Computed values

When Ir3RhK4S8 [R-3m] is calculated with r²SCAN shifted to the HSE06 gap, the refractive index at long wavelengths is 2.77, the electronic permittivity is 7.68, the refractive index at 589 nm is 3.21, the birefringence at long wavelengths is 0.556, the birefringence at 589 nm is 0.721 and the onset of direct absorption at 1 per μm is 2.12 eV.
When Sn2UNaS6 [R3] is calculated with r²SCAN+rVV10, the electron density of states mass is 3.1 m_e, the effective density of conduction states at 300 K is 1.4e+20 per cm³, the distance to the next conduction band of its spin is 0.36 eV, the distance to the conduction bottom of the other spin is 0.10 eV, the hole mass is 1.7 m_e and the hole density of states mass is 3.5 m_e.